Task: estimate the LDA result for Y₂ScBiO₆ [R3, #146] (remark: doubtful: it includes the strain energy of another functional's geometry).
Answer: energy of formation -3.26 eV/atom

Q: What does LDA give for Co₃Pt₄Sn₄ [P3m1, #156] (remark: doubtful: it includes the strain energy of another functional's geometry)?
A: The energy of formation is -0.19 eV/atom.